According to r2SCAN+rVV10, the reaction PH2* + H* → PH* + H2(g) (elimination from an adsorbed fragment; the group's H leaves with the other site's H) at two neighbouring rebonded atoms at a step's foot (Si-PH2 and Si-H) on otherwise H-covered Si(001)-2×1 with rebonded SB steps (4.73 nm² cell) (remark: the path's product lies well above the lowest) has a zero-point vibrational energy (ZPVE) correction to the reaction energy for forming the separated products of -0.20 eV.

At the r2SCAN+rVV10 level, the reaction PH2* → PH* + H* (decomposition of an adsorbed fragment; the group's H moves to a surface Ge atom that is two bonds from its site, and its P atom bonds to a surface Ge atom that is two bonds from its site) at the two atoms of one dimer (Ge-PH2 and Ge-H) on otherwise clean Si(001)-2×1, with its top layer of Ge (2.36 nm² cell) (remark: a state with two lone dangling bonds may have a lower, spin-polarized form) shows a zero-point energy correction to the reaction energy of -0.01 eV.